Compound; Symmetry; System; Theory; Mean distance from C to 3 Mo neighbours (for the defect's C) [Å]
2H-molybdenum disulfide; #194; carbon-on-sulfur substitution, 2H, expt. lattice, q = -1, defect point group C_3v; PBEsol; 2.033